Calculated properties

Compound	System	Theory	Remark	Result
formation of cyclo[C(CHCH₂)CH(O)CHCHCH]* and H* from cyclo[C(CHCH₃)CH(O)CHCHCH]* on the Rh(100) facet	-	optB88-vdW//rev-vdW-DF2	not checked against measurements	energy of reaction with all species adsorbed separately -0.28 eV
reaction Hf(N(CH3)2)2CpN* → Hf(N(CH3)2)2(Cp)* + N* on Hf/N-terminated HfN(100)	-	r²SCAN+rVV10//rev-vdW-DF2	this method puts whole depositions too far uphill	energy of reaction with all species adsorbed separately 2.06 eV
surface step Hhfac(a) → hfac(a) + H(a) on an Ir(100) slab	Hhfac: hexafluoroacetylacetone (enol), hfac: hexafluoroacetylacetonate	r²SCAN+rVV10//rev-vdW-DF2	not checked against measurements	energy of reaction with all species adsorbed separately -0.20 eV
α-cristobalite SiO2(101) with 4.9 single silanols per nm²	reaction O-Ta(NMe2)4* + O → O-Ta(NMe2)3(NMeCH2)* + OH (hydrogen abstraction by a radical; following O-H* + Ta(NMe2)5 → O-Ta(NMe2)4* + HNMe2; the grafted Ta is bonded to one O of the surface), 1.63 nm² cell	r²SCAN+rVV10	not checked against measurements; other bonds change too	overall reaction energy, from separated reactants to separated products -1.03 eV
reaction Ti(CH3)2Cp2* + H* → Ti(CH3)2(Cp)* + CpH* on Si/Ti-terminated Ti5Si3(0001)	-	rev-vdW-DF2	this method puts whole depositions too far uphill; the program warned about an electronic state	energy of reaction with all species adsorbed separately -1.13 eV
reaction Al(acac)I* → AlI* + acac* on Al/Cu-terminated η2-CuAl(001) (axes b < c < a)	acac: acetylacetonate	rev-vdW-DF2	this method puts whole depositions too far uphill	energy of reaction with all species adsorbed separately 1.01 eV
hydrogen loss from adsorbed N(CH₃)₂ (N(CH₃)₂* → CH₃NCH₂* + H*) on the Ni/Si-terminated NiSi(010) slab with bulk axes b < a < c	-	RPBE//rev-vdW-DF2	not checked against measurements	energy of reaction with all species adsorbed separately -0.48 eV
otherwise uncovered (110) GaAs at a lateral lattice strain of +3.0%	reaction H* + H* → H2(g) (recombinative desorption) at two bonded surface atoms (Ga-H and As-H), surface cell area 1.44 nm²	r²SCAN+rVV10	not checked against measurements	energy change of reaction, final state = separated products 0.21 eV; reaction energy ΔE before by-product desorption, products adsorbed 0.13 eV; desorption energy of the gaseous product 0.08 eV
surface reaction AlH(CH₃)₂* → Al(CH₃)₂* + H* on aluminum-terminated RuAl(100) precovered with 1.9 PF₃/nm²	1.07 nm² surface supercell	RPBE//rev-vdW-DF2	this method puts whole depositions too far uphill; it may split as it lands	energy of reaction with all species adsorbed separately 0.47 eV
the reaction SiH4* → SiH3* + H* on Si-terminated NbSi2(10-12) precovered with 5.2 I per nm²	1.53 nm² cell	rev-vdW-DF2	not checked against measurements; the layer rearranges into a higher form than its reference, and a lower one may exist; an adsorbed state may be short-lived	energy of reaction with all species adsorbed separately -0.56 eV
pristine monoclinic HfO₂(-111)	etch step *HfCl + HCl(g) → *HfCl-Cl + H (on 1 O), where Cl is shared with Hf (HCl splitting its H-Cl bond; once the site has reacted with 1 HCl), surface unit cell of 1.31 nm²	HSE06-D3(BJ)//r²SCAN+rVV10	not checked against measurements; other bonds change too; the product isn't quite the equation's	product energy with respect to the separated reactants -1.05 eV
the reaction Al(MeCp)I* → AlI* + (MeCp)* on Al-terminated D023-ZrAl3(110)	-	r²SCAN+rVV10//rev-vdW-DF2	this method puts whole depositions too far uphill	energy of reaction with all species adsorbed separately 0.20 eV